Calculated properties

When Fe6PtGe in P4/mmm (-2.4% uniaxial strain along [001]) is calculated with r2SCAN, the near-Fermi-level density of states (DOS, window half-width ≈ 0.2 eV) is 0.747 states/eV per atom, the spin polarization near the Fermi level is -58.81 % and the largest local magnetic moment (spin contribution) is 2.941 Bohr magnetons.